Calculated properties

formula & system & functional & remark & ΔEB(O 1s, initial state) with respect to the pristine-film O average [eV] & initial-state O 1s core-level binding energy shift relative to the same atom in the defect-free structure [eV] \\
\hline
amorphous InGaZnO4 cooled from the melt at 3 K/ps & O atom (bonded to 1 In, 2 Ga and 1 Zn; to 1 In and 2 Ga without the defect; 4.00 Å from the defect) at an O vacancy holding two H (charge 0; as two H on metals; the missing O was bonded to 3 Ga; nearest metals Ga at 1.6 Å, Ga at 2.1 Å, Ga at 2.8 Å, Ga at 2.9 Å and Zn at 3.3 Å) & r2SCAN & not checked against measurements; a learned potential made the glass; includes a lasting rearrangement of the glass; with the core hole its sign may differ & 0.15 & 0.16 \\